Simulation summary

According to optB88-vdW//rev-vdW-DF2, the reaction cyclo[CCHCHCH(O)CHCH]* → cyclo[CCCHCH(O)CHCH]* + H* on Ru(10-15) (remark: not checked against measurements) has a reaction energy for separately adsorbed reactants and products of 0.01 eV.